DFT results

r2SCAN+rVV10 gives the band of the bend of OH bonded to Hf and Si (one mode per cell) at the reacting site after the step Hf-O-H* + SiMe3(NMe2) → Hf-O-SiMe3* + HNMe2 (earlier: HfCl4 binds at O-H and loses Cl as HCl, then H2O replaces the grafted group's Cl with OH, releasing HCl (three times)) on hydroxylated α-cristobalite SiO2(101) (single silanols, 4.9 OH/nm²) (1.6 nm² cell) (remark: not checked against measurements; the product may have lower forms) a per-cell infrared absorption intensity for light polarized normal to the surface of 22 km/mol.